Calculated properties

[transition-state theory on rev-vdW-DF2//r2SCAN+rVV10] model native oxide of W: a-WO3, 4.1 OH nm⁻², reaction O-[C3H9Si]* + HfCl4 → O-HfCl3* + [C3H9Si]Cl at a full inhibitor layer of (dimethylamino)trimethylsilane (bound by SiMe3(NMe2) + H* → SiC3H9* + C2H7N; 2.7 per nm²), less one molecule per cell,, surface cell area 1.46 nm², p = 10 Pa (remark: not checked against measurements; one patch of a glass that a learned potential made; with estimated vibrations): log10 of net reaction events per site per second at 150 °C, disregarding competing reactions = -14.1, log10 of net reaction events per site per second at 250 °C, disregarding competing reactions = -11.6, log10 of net reaction events per site per second at 350 °C, disregarding competing reactions = -9.8
[rev-vdW-DF2] the reaction Ti(N(CH3)2)4* → Ti(N(CH3)2)3* + N(CH3)2* on Si-terminated C54-TiSi2(111) precovered with 8.8 Cl per nm², 1.82 nm² cell (remark: this method missed its lab check on clean surfaces' barriers; the surface itself rearranges; the layer rearranges into a higher form than its reference, and a lower one may exist; may include a further rebuilding of the surface; the clean surface was searched harder than the layer; only an estimate, as no saddle converged; it binds differently on the clean surface): E_TS(covered) − E_TS(clean), both relative to the gas phase = 1.55 eV
[rev-vdW-DF2//r2SCAN+rVV10] otherwise H-covered Si(001)-2×1, reaction SnH3* + H* → SnH2* + H2(g) (elimination from an adsorbed fragment; the group's H leaves with the other site's H) at neighbouring atoms of two dimers in one row (Ge-SnH3 and Ge-H), 2.36 nm² cell (remark: not checked against measurements; a spin crossing wasn't calculated; its electronic state is in doubt; the path's product lies well above the lowest): reverse barrier from the adsorbed products = -0.08 eV
[r2SCAN + spin-orbit coupling + Boltzmann transport with a constant relaxation time] Hf5ZnSb3 (No. 193), r2SCAN lattice parameters and atomic positions (remark: the same calculation in r2SCAN missed its lab check on Hall coefficients for a constant mean free path): normal Hall coefficient at 295 K (low field along a, negative for n-type conduction) = 7.84 ×10⁻¹⁰ m³/C, low-field ordinary Hall coefficient R_H at 295 K for B ∥ c = -22.0 ×10⁻¹⁰ m³/C, direction-averaged ordinary low-field Hall coefficient R_H at 295 K (negative for electrons) = -2.10 ×10⁻¹⁰ m³/C
[PBEsol + Boltzmann transport with a constant mean free path] Sr3Ge2N2 (No. 11), relaxed using the r2SCAN functional, b the shortest axis and c the longest (remark: the same calculation in r2SCAN missed its lab check; so anisotropic that a polycrystal's value can lie far from the mean; numerically unsure, as it hardly conducts in one direction): direction-averaged ordinary low-field Hall coefficient R_H at 295 K (negative for electrons) = 1.83 ×10⁻¹⁰ m³/C
[HSE06 hybrid DFT] F occupying the oxygen site in amorphous 2:2:1 In-Ga-Zn oxide, O site, originally CN = 3 with r(O–In) = 2.05, 2.07, 2.14 Å, E_C − E_F = 0, w.r.t. ½F2 and ½O2 (remark: a learned potential made the glass; not checked against measurements; one site in one model; includes a lasting rearrangement of the glass): charged-state formation energy (q = -1) = 0.68 eV
[PBEsol on rescaled r2SCAN geometries] CuAl2 (copper dialuminide) (No. 140), complex formed by two interstitial oxygen atoms, θ phase, 96-site supercell, O–O distance 4.83 Å, no common host neighbours, each O coordinated by 4 Al (remark: not checked against measurements): binding energy of the complex (positive if association is favoured) = -0.040 eV
[B2GP-PLYP-D3(BJ)//ωB97X-D3(BJ)] gaseous Al(OAc)3, name: tris(acetato)aluminium (remark: not checked against measurements; an electronic state is unsure): first vertical ionization energy = 11.12 eV
[r2SCAN+rVV10] amorphous phase of LaAlO3, reaction La-O + NH3 → La-NH2 + H-O of one molecule with one La-O bond, at one 2.33 Å bond picked as typical, with the attacked La bonded to 7 O, and the leaving O to 1 Al and 2 La at angles of 98° and 131° to the bond, in the product (remark: a learned potential made the glass; other bonds change too): net Bader charge of the lanthanum atom under attack = 2.13 e, Bader charge q(O) of the leaving atom = -1.46 e, Bader charge on the N atom of the molecule = -1.51 e, Bader charge of the transferred hydrogen = 0.62 e
[r2SCAN+rVV10] bare tetragonal W2N(001), of the β-Mo2N type, in the lower form that is left once adsorbed H2S is removed (remark: the clean slab may have lower forms; the surface is metastable, as it has a lower form): electron work function = 3.90 eV
[r2SCAN on HSE06 geometries] α-quartz SiO2 (P3221), Zr on Si's site next to a vacancy of O, charge -1, spin 1/2, about C1 symmetry, nucleus: Si with 3 O at 1.68 Å, 2.66 Å from the atom with the most spin: spin density integrated over the atom's Voronoi cell = 0.128 electrons
[LDA on PBEsol geometries] Mo5Si3 in the amorphous state, prepared by the melt-quenching technique (remark: a learned potential made the glass): DOS at E_F = 0.65 states/(eV atom), energy above the I4/mcm crystal = 0.319 eV/atom